Computed values

Q: What does HSE06 hybrid DFT give for a Si dangling bond (backed by three Si, a model of the Pb1 centre) with added Br near the interface of Si₄O₅N₂ on Si(001) (z = 1.1 Å into Si, with z = 0 at interface 2) (remark: one site in one model; the site was built around H, so may be tight; a lower structure may be missing; not checked against measurements)?
A: The dissociation energy for release of a free Br atom, defect charge q = 0 in both initial and final states is 1.46 eV, the binding energy Eb with respect to a free Br atom (EF at the Si VBM, Eb > 0 if bound) is 1.33 eV, the binding energy Eb with respect to a free Br atom (EF at Si mid-gap, Eb > 0 if bound) is 1.46 eV and the energy gained on binding a free bromine atom when the Fermi level lies at the conduction band minimum of silicon is 1.46 eV.

Task: estimate the rev-vdW-DF2 result for the reaction Ti(N(CH3)2)3Cp(g) + 2 SiH3Cl(g) → TiSi2(s) + CpH(g) + 3 CH3NCH2(g) + 3 H2(g) + 2 HCl(g) (remark: this method missed its lab check, putting depositions too far uphill).
Answer: reaction energy without zero-point or thermal corrections 5.39 eV, thermodynamic driving force as ΔG of reaction at 200 °C, each gas at 1 bar 0.92 eV, thermodynamic driving force as ΔG of reaction at 300 °C, each gas at 1 bar 0.11 eV and thermodynamic driving force as ΔG of reaction at 400 °C, each gas at 1 bar -0.70 eV

Task: estimate the rev-vdW-DF2 result for BCl₃ adsorbed on the clean Ru(10-10) surface (coverage 1.09 per nm², reacted: split into BCl (on Ru) and 2 × Cl (on Ru), 2 B-Cl bonds opened) (remark: the same calculation in r2SCAN+rVV10 missed its lab check; other products may be lower).
Answer: energy change on reactive adsorption of the gas-phase molecule (negative if exothermic) -3.99 eV

Q: What does RPBE//r²SCAN+rVV10 give for a neutral Bi atom on P's site in bare GaP(110) surface (1.25 nm² surface cell) (remark: r2SCAN+rVV10 missed its lab check)?
A: The E_seg(6→surface), negative = favourable is -1.48 eV, the ΔE_seg(L6→L2), negative for favourable segregation is -0.27 eV, the 6th-to-3rd-layer segregation energy, negative when segregation is favoured is -0.22 eV and the E(layer 4) − E(layer 6) is -0.04 eV.

Task: estimate the r²SCAN with semicore states result for an O atom (bonded to 2 In and 1 Zn at 2.01 to 2.10 Å) in amorphous In-Zn oxide (In:Zn = 2:1) (defect-free, quenched sample 8) (remark: such values missed their lab check; a learned potential made the glass).
Answer: ¹⁷O C_Q 5.49 MHz

Q: What does r²SCAN+rVV10 give for Cr_W in free-standing monolayer 2H-WTe₂?
A: The lowest-energy charge state for a mid-gap Fermi level is 0.00 e.

Task: estimate the LAK on r²SCAN geometries result for an O atom (bonded to 2 Ga and 1 Zn; 2.81 Å from the defect) at interstitial H (charge -1; as H on metal; nearest metals Ga at 1.6 Å, Zn at 1.7 Å, Zn at 2.7 Å, Ga at 2.7 Å and Ga at 3.2 Å) in amorphous GaZnO_x (Ga/Zn = 1/1) (remark: such values missed their lab check; a learned potential made the glass; usually not the lowest form at this charge; includes a lasting rearrangement of the glass).
Answer: ¹⁷O C_Q 5.55 MHz

Task: estimate the r²SCAN+rVV10 result for Ti(OiPr)4 adsorbed on amorphous Al2O3 with 7.2 F per nm² (undissociated, 0.45 molecules/nm²) (remark: one small patch, and a learned potential made the glass; the surface is metastable, as it has a lower form; a bond of the surface opens).
Answer: minimum Ti-O distance between adsorbate Ti and surface O 2.15 angstrom, minimum Ti-F distance between adsorbate Ti and surface F 2.14 angstrom, minimum O-Al distance between adsorbate O and surface Al 1.79 angstrom, largest Ti-O bond length change upon adsorption 0.291 angstrom, largest C-O bond length change upon adsorption 0.063 angstrom and largest adsorption-induced change in C-C bond length -0.012 angstrom